DFT results

Q: What does r²SCAN+rVV10 give for Y-doped m-HfO2 (P21/c), 6.25 cat% Y, with 1.56% compensating O vacancies (clamped to the polar phase's (001) plane at +1% biaxial strain, in its own lowest orientation, one quasi-random Hf30Y2O63 cell)?
A: The average Born effective charge of Y is 3.91 e, the average Born effective charge of Hf is 5.10 e and the average Born effective charge of O is -2.55 e.